Calculated properties

At the r²SCAN level, H_O in a-InZnO (In:Zn = 1:1) (charge +1, with H bonded to Zn at 1.88 Å, In at 1.90 Å, Zn at 1.93 Å, and 2.83 Å from the nearest O) (remark: a learned potential made the glass; this method's wavenumbers just missed their lab check) shows a wavenumber of the stiffest harmonic H mode of 1226 1/cm and a q_Bader(H) of -0.46 e. According to rev-vdW-DF2, CCHCHCC on Al/Ni-terminated NiAl(110) with 8.5 preadsorbed O atoms/nm² (slab area 0.94 × 10⁻¹⁴ cm² per cell) (remark: the layer rearranges into a higher form than its reference, and a lower one may exist) has a Bader net charge Q_ads of -2.10 e, a ΔΦ_ads of -0.64 eV and a largest harmonic frequency of the adsorbed species of 3099 1/cm. According to PBEsol on rescaled r²SCAN geometries, the V_Sc–F complex in ScAl3 (space group #221) (nearest neighbors of F: 3 Al) (remark: not checked against measurements) has a binding energy of interstitial fluorine to the vacancy excluding ZPE (positive for attraction) of 0.92 eV and an E_b(F–vacancy) for interstitial F (positive = bound, incl. r²SCAN ZPE) of 0.92 eV. At the r²SCAN+rVV10 level, Y-doped wurtzite Al0.75Sc0.25N with Y on 16.7% of cation sites ((0001) film, in-plane biaxial strain -2%, a single quasi-random Al28Sc12Y8N48 configuration) shows a volume per cation of 24.23 Å3, a unit-cell c/a ratio of 1.579, an average internal cell parameter u, in units of c of 0.3885 and a mean in-plane stress (tensile positive) of -5.1 GPa. At the DD-RSH-CAM level, the point defect O_{F} in sellaite (MgF2) (remark: this method missed its lab check on levels) shows a 0–0 transition energy for hole capture starting from charge state -1 of 8.96 eV, a relaxation energy for hole capture in charge state -1 of 1.97 eV, a mean phonon energy of the q → q + 1 hole-capture transition with q = -1 of 65 meV, a Huang–Rhys factor (lower bound) for hole capture in the -1 charge state of 30.3, a classical hole capture barrier from the configuration coordinate diagram (initial charge -1) of 6.21 eV and an emission peak energy for radiative hole capture in charge state -1 of 6.99 eV. According to rev-vdW-DF2//r²SCAN+rVV10, the etch step (*O)3Si(OH) + H3PO4(g) → (*O)2Si(OH)(OPO(OH)2) + *OH (H3PO4 breaking the Si-O back bond) on amorphous SiO2 with 4.1 OH per nm² (at the Si that starts bonded to O at 1.59, O at 1.62, O at 1.64 and O at 1.65 Å, whose 1.65 Å bond breaks, 1.45 nm² cell) (remark: not checked against measurements; one patch of a glass that a learned potential made; one site of one small amorphous model; the surface is metastable, as it has a lower form) has an E_ads of the reactant (negative if bound) of -1.38 eV, a product energy relative to the separated reactants of -1.29 eV and a product energy relative to the separated reactants at the best site found of -1.61 eV. According to r²SCAN-D4//ωB97X-D3(BJ), the gas-phase abstraction MoI4 + H → MoI3 + HI (remark: the same calculation in ωB97M-V missed its lab check on transition metals' reaction enthalpies) has an enthalpy of reaction at 298 K of -58.6 kJ mol⁻¹. According to r²SCAN-D4/SMD//B3LYP-D4, the aqueous cleavage of the Si-Cl bond of Si(OSiH3)(OH)2-Cl (a cluster model of SiO2 with leftover Cl) by F⁻ (3 further explicit waters, etchant at 1 mol/L, associative path) (remark: this method missed its lab check; the change with temperature is unreliable) has a log₁₀(k_TST/s⁻¹) per bond (80 °C, [etchant] = 1 M) of 8.3. According to ωB97M-V//ωB97X-D3(BJ), gaseous MoClI (name: chloroiodomolybdenum) has a ground-state spin multiplicity (2S + 1) of 5. At the PBEsol level, Sc-doped layered hexagonal AlN (50% of cation sites, layers held flat) (0 GPa, Al24Sc24N48 quasirandom supercell, single configuration) (remark: the same calculation in HSE06 missed its lab check) shows a calculated energy gap (counting any defect levels) of 1.0 eV. At the HSE06 level, Si on S's site in free-standing monolayer 1T-HfS2 (remark: such sites, shapes and spins missed their lab check) shows a Bader partial charge on the Si atom, cell charge -2 of -1.16 e. At the one-shot HSE06 on r²SCAN+rVV10 orbitals and geometries level, an unsupported 4-cation-layer ZrO2 (001) slab cleaved from the antipolar Pbca phase (indices based on a 10.1 × 5.3 × 5.1 Å unit cell, bare surfaces) (remark: not checked against measurements; it may have no barrier to the lower form; only metastable) shows a surface energy per unit area (mean of both faces) of 1.6 J/m^2 and an energy above the bulk monoclinic (P21/c) polymorph of 736.2 meV per cation. At the r²SCAN-D4//ωB97X-D3(BJ) level, the gas-phase dissociative electron attachment e⁻ + Mo(EtCp)(CO)(NO) → Mo(CO)(NO)⁻ + EtCp (remark: not checked against measurements) shows a thermodynamic threshold energy at 0 K of 3.05 eV. According to PBE0-D3(BJ)/SMD//B3LYP-D4, the reaction of HBr with TaO(OH)2–OTaO(OH)2 (model compound for Ta2O5) that cleaves the Ta–O linkage in aqueous solution (route starting with metal binding of the new group, in 1 M pre-associated etchant with 3 extra explicit solvent waters) (remark: this method missed its lab check; includes the metal's uptake of water; the metal may hold too few waters; forms with a further bridge, which can be much lower, were left out) has a ΔG(separated reactants → reactant complex) at 25 °C of -68.7 kJ mol⁻¹, a ΔG_TS1 relative to the sum of the isolated reactants (Ta–Br bond making, T = 25 °C) of -19.8 kJ mol⁻¹, a ΔG(separated reactants → intermediate) at 25 °C, with the bond still intact and a new ligand other than water on the metal of -47.6 kJ mol⁻¹, a Gibbs free energy of TS2 (Ta–O bond cleavage) relative to the separated reactants at 25 °C of -15.7 kJ mol⁻¹ and a Gibbs free energy change from the separated reactants to the product complex at 25 °C of -34.7 kJ mol⁻¹. According to HSE06, V_O filled by two H in low-density amorphous InGaZnO4 (mass density 5.24 g/cm³) (site average, E_F at the conduction-band edge, referenced to ½O2 and ½H2) (remark: a learned potential made the glass; not checked against measurements) has an energy required to form the defect in charge state +2 of 3.10 eV and an energy required to form the defect in charge state 0 of 3.79 eV. According to ωB97M-V//ωB97X-D3(BJ), the gas-phase dissociative ionization e⁻ + Nb(vinyl)F4 → Nb(vinyl)F3 + F⁺ + 2 e⁻ (remark: not checked against measurements) has a thermodynamic threshold energy at 0 K of 22.70 eV. At the transition-state theory on rev-vdW-DF2//r²SCAN+rVV10 level, the reaction [C4H10O3P]H* + HfCp2Me2 → [C4H10O3P]Hf(C5H5)2Me* + CH4 (HfCp2Me2 = bis(cyclopentadienyl)dimethylhafnium) at a full inhibitor layer of butylphosphonic acid (bound by BuPO3H2 → PC4H10O3* + ½ H2; 5.4 per nm²) on bare W(110) surface (A = 1.48 nm², P = 10 Pa) (remark: not checked against measurements; from a constrained structure, not a true saddle; with estimated vibrations) shows an Arrhenius activation energy at 250 °C, relative to the adsorbed state of 4.92 eV, a common logarithm of the forward reaction rate coefficient (per second, from the adsorbed state) at 250 °C of -37.4 and a log10 of the fraction of impinging molecules that react at 250 °C of -51.1. According to ωB97M-V/C-PCM//B3LYP-D4, attack by H2O2, with retention of its O–O bond, that ruptures the In–O bond of an In(OH)2(H2O)-OIn(OH)2(H2O) cluster representing In2O3 in aqueous medium (pathway with the entering group first bound to the metal, at 1 M etchant with 3 more explicit waters) (remark: this method missed its lab check; the metal has fewer neighbors than in many solids, so may react far more easily than its film; the metal may hold too few waters; ωB97M-V's barriers on metals are below measured ones; forms with a further bridge, which can be much lower, were left out) has a maximum Gibbs energy rise from the reactants or any minimum to a later transition state at 25 °C of 48.7 kJ mol⁻¹ and a log₁₀(k_TST/s⁻¹) per bond (25 °C, [etchant] = 1 M) of 4.3. According to r²SCAN+rVV10//rev-vdW-DF2, the surface reaction HCOOH* + F* ⟶ HCOO* + HF* on the Ir(211) slab (remark: the same calculation in rev-vdW-DF2 missed its lab check; a lower minimum lies just before the saddle; the saddle is mainly another motion than the bond's breaking) has a barrier height from the separately adsorbed reactants of 0.02 eV. According to LC-ωPBE-D3(BJ)/SMD//B3LYP-D4, the aqueous Si-Si bond oxidation reaction Si(OH)3-SiH3 + H2O2 (cluster model of silicon) (reactants plus 4 explicit H2O, etchant conc. 1 M, multistep oxidative route) (remark: this method missed its lab check; the change with temperature is unreliable) has a log₁₀(k_TST/s⁻¹) per bond (80 °C, [etchant] = 1 M) of -5.7. According to r²SCAN+rVV10, pseudomorphic palladium on a bare TiN (111) surface terminated by titanium has an epitaxial strain vs. relaxed fcc (111) of the film material (tension > 0) of 8.6 %. According to PBEsol + Boltzmann transport with a constant mean free path, half-Heusler RuHfSb (r2SCAN-relaxed structure) (remark: the same calculation in r2SCAN missed its lab check) has a 295 K Hall concentration (unsigned, from the mean Hall coefficient) of 2.80 ×10²² cm⁻³ and a Hall mobility μ_H at 295 K per nanometer of mean free path of 2.14 cm²/(V s). At the optB88-vdW//rev-vdW-DF2 level, HN(CH3)2* on Mo(110) (remark: the same calculation in rev-vdW-DF2 missed its lab check) shows an adsorption energy (negative values indicate binding) of -1.35 eV and an E_f [CH4(g)/NH3(g)/H2(g) reference] of 0.53 eV. At the rev-vdW-DF2 level, Ni(CH3C(O)CHC(CH2)O)(acac)* → Ni(acac)* + CH3C(O)CHC(CH2)O* on the Ni/Si-terminated NiSi(111) surface (acac: acetylacetonate) (remark: the surface itself rearranges; close to its periodic image, so may depend on the cell's size; the barrier may be too low, as DFT didn't follow the whole path) shows a d_TS(Ni-O), breaking bond of 2.76 angstrom, a magnitude of the imaginary frequency at the transition state in the rigid-slab approximation of 19 1/cm, a net Bader charge of the adsorbate at the transition state of -3.70 e and a ZPE correction to E_a,fwd of 0.00 eV. According to r²SCAN+rVV10, an anatase cell of 8 TiO2 units in which calcium replaces 2 of the titanium atoms and 2 oxygen atoms are missing (lowest-energy configuration in the search, zero-stress geometry, symmetry P-1, a ≤ b along the parent anatase axes) (remark: this method missed its lab check; the anatase cell is probably only metastable; the anatase cell is partly reconstructed) has a soft TO mode frequency for E ∥ a of 430 1/cm, a wavenumber of the soft transverse optical phonon polarised along b of 206 1/cm, a soft-mode frequency along the c axis of 280 1/cm, a fraction of the a-axis ionic permittivity due to the soft mode of 0.22, a Δε_soft/ε_ion along b of 0.14 and a c-axis soft-mode contribution normalized to the c-axis ionic dielectric constant of 0.10. At the rev-vdW-DF2//r²SCAN+rVV10 level, AlMe2Cl adsorbed on fluorinated MgO(111), with 13.1 bridging F per nm² (adsorbed without dissociation, 1.09/nm²) (remark: not checked against measurements; counts from the monomer, though the vapour can be largely dimers) shows an E_ads (negative for stable adsorption) of -0.35 eV. At the LAK on r²SCAN geometries level, an O atom (bonded to 2 In and 1 Ga at 1.83 to 2.13 Å) in amorphous 2:2:1 indium-gallium-zinc oxide (defect-free quenched configuration #4) (remark: such values missed their lab check; a learned potential made the glass) shows a NQCC C_Q for ¹⁷O of 5.40 MHz. At the ωB97M-V//ωB97X-D3(BJ) level, gaseous AlH(NEtMe)⁺ (cation of: (ethylmethylamido)hydridoaluminium) shows a ground-state spin multiplicity (2S + 1) of 1. At the rev-vdW-DF2//r²SCAN+rVV10 level, the etch step *TiBr + HBr(g) → *TiBr-Br + H (on 1 O) (HBr splitting its H-Br bond; once the site has reacted with 1 HBr) on clean TiO2(110) (rutile) (periodic surface cell, 1.15 nm² in area) (remark: not checked against measurements; a barrierless path may exist; a higher saddle may lie on the way; a lower path may exist; sensitive to the slab's thickness; the saddle covers only a later part of the step) shows an activation energy from the adsorbed state of 0.18 eV, a saddle-point energy relative to the separated reactants of -0.10 eV and an overall activation energy, taken as the largest climb from any state to a later one of 0.18 eV. According to rev-vdW-DF2, hP12-WB2 (space group #194) has an ω_max (no LO–TO splitting) of 911 1/cm, a zero-point vibrational energy of 0.087 eV/atom and a molar vibrational entropy at 298 K (per mole of formula units) of 44.9 J/(mol K). According to r²SCAN ΔSCF on r²SCAN+rVV10 geometries, a C atom (bonded to 2 O and C, and to O of the surface) of intact adsorbed acetic acid on HfO2(-111) (monoclinic, clean surface) (surface coverage 0.76 nm⁻²) (remark: not checked against measurements; at best metastable, as a reacted form is lower) has a C 1s binding energy shift relative to C bonded to 2 O and C in gas-phase AcOH of -0.89 eV, an initial-state C 1s CLS vs. C with 2 O and one C as nearest neighbors in AcOH vapor of 1.21 eV and a final-state contribution to the C 1s core-level shift relative to C bonded to 2 O and C in gas-phase AcOH of -2.10 eV. At the r²SCAN level, Ge on N's site in beta-Si3N4 (space group P63/m) (charge -1, on the N site with 3 Si at 1.73 to 1.74 Å, atom: Ge with 3 Si at 2.16 to 2.21 Å, part of the defect) shows a ground-state partial charge on germanium from Bader analysis of -0.69 e.